Computed values

* GaAs, Cu interstitial, charge state +1: r²SCAN (remark: rough, as an atom is too loosely held to be harmonic) force constant k of the Cu–As stretch (3 nearest As atoms) 4.0 eV/Å², force constant k of the Cu–Ga stretch (3 nearest Ga atoms) 2.5 eV/Å²